First-principles data

Calculations on MgNi₂(BO₃)₂ [Pnnm] with r²SCAN+U yield a largest atomic moment of 1.72 μB, a magnetisation of 0.00 T and a lead of parallel spins over the best other order of -8 meV per magnetic atom.
Calculations on ScMn₂Co₂Ni₂Sb₃ [I-4m2] with r²SCAN (remark: the magnetic order is undecided) yield a largest atomic moment of 3.77 μB, a magnetisation of 0.74 T, a size of the spin polarisation at Fermi level of 55 % and a lead of parallel spins over the best other order of 3 meV per magnetic atom.
Calculations on Cr₂SnF₈ [P-1] with r²SCAN yield a largest atomic moment of 2.38 μB, a magnetisation of 0.00 T and a lead of parallel spins over the best other order of -9 meV per magnetic atom.
With r²SCAN, we obtain for MnFe3Al4 [P4/mmm] a largest atomic moment of 2.98 μB, a magnetisation of 0.06 T, a size of the spin polarisation at Fermi level of 14 % and a lead of parallel spins over the best other order of -78 meV per magnetic atom.
Calculations on Cr₇IrNb₈O₃₂ [P-1] with r²SCAN+U (remark: the magnetic order is undecided) yield a largest atomic moment of 2.43 μB, a magnetisation of 0.07 T and a lead of parallel spins over the best other order of -6 meV per magnetic atom.
With r²SCAN, we obtain for Ba₃₅GdGe₁₅AsO₄ [Pm] (remark: the magnetic order is undecided) a largest atomic moment of 7.27 μB, a magnetisation of 0.05 T, a size of the spin polarisation at Fermi level of 93 % and a lead of parallel spins over the best other order of 0.0 meV per magnetic atom.
With r²SCAN, we obtain for LiNb₈O₁₁ [P-3m1] a largest atomic moment of 0.74 μB, a magnetisation of 0.00 T, a size of the spin polarisation at Fermi level of 0.00 % and a lead of parallel spins over the best other order of -72 meV per magnetic atom.
Calculations on CaCo₃As₈O₁₆ [P2/m] with r²SCAN+U yield a largest atomic moment of 2.61 μB, a magnetisation of 0.08 T and a lead of parallel spins over the best other order of -3 meV per magnetic atom.
With r²SCAN+rVV10, we obtain for ErNb4Se8 [P63/mmc] (remark: 4f moments left out; the magnetic order is undecided) a largest atomic moment of 0.09 μB, a magnetisation of 0.02 T, a size of the spin polarisation at Fermi level of 21 % and a lead of parallel spins over the best other order of 1 meV per magnetic atom.
Calculations on Sm₅Pt₂Pb [I4/mcm] with r²SCAN (remark: 4f moments left out) yield a largest atomic moment of 0.04 μB, a magnetisation of 0.03 T and a size of the spin polarisation at Fermi level of 9 %.
Calculations on Y₆TaO₁₂ [R-3] with r²SCAN yield a largest atomic moment of 0.16 μB, a magnetisation of 0.05 T, a size of the spin polarisation at Fermi level of 100 % and a lead of parallel spins over the best other order of 15 meV per magnetic atom.
With r²SCAN, we obtain for V₇Si₁₆ [F222] (remark: the magnetic order is undecided) a largest atomic moment of 0.15 μB, a magnetisation of 0.02 T, a size of the spin polarisation at Fermi level of 7 % and a lead of parallel spins over the best other order of 1 meV per magnetic atom.